Simulation summary

According to DFT-r2SCAN, Zr substituting for Al at the Σ3 (111)[1-10] symmetric tilt grain boundary in CsCl-type IrAl (one solute atom per 0.62 nm²) (remark: not checked against measurements) has a min E_seg vs. substitutional solute in bulk IrAl (E_seg < 0: segregation favored) of -2.49 eV.